Crystal; Case; Method; Remark; Result
isolated slab with 8 metal-atom layers built from bulk P42/nmc ZrO2 in the (100) orientation; indexed in a 3.6 × 3.6 × 5.2 Å basis, double-sided H2O adsorption, 3 per side per 37 Å² cell; r²SCAN on r²SCAN+rVV10 geometries; "the same calculation in r2SCAN+rVV10 missed its lab check; rough, as the bare film leaves this phase"; E_ads per H2O on the clean slab (negative if exothermic) -1.169 eV
freestanding HfO2 membrane with (001) faces and 8 cation layers, derived from the polar oIII polymorph (Pca2_1); polar along c, 1×2 lateral cell, O²⁻ excess on the positive face and equal deficit on the negative face, each 1 per 52 Å²; one-shot HSE06 on r²SCAN+rVV10 orbitals and geometries; "not checked against measurements; rough, as the bare film leaves this phase"; ΔE per added surface charge pair vs. the bare slab (ΔE < 0 is favorable) 4.087 eV
isolated slab with 2 metal-atom layers built from bulk P42/nmc Hf0.5Zr0.5O2 in the (110) orientation; indexed with a = 3.6 Å, b = 3.6 Å, c = 5.2 Å, Hf and Zr on alternating planes, each surface with 2 × (2 F in place of one O) per 26 Å²; LDA on r²SCAN+rVV10 geometries; "not checked against measurements; the film left that phase as it relaxed, and what it became depends on the search; the bare film was held to its symmetry"; total-energy change per oxygen atom of the bare film replaced by 2 F, with uptake of HF and release of H2O (exothermic if negative) -3.898 eV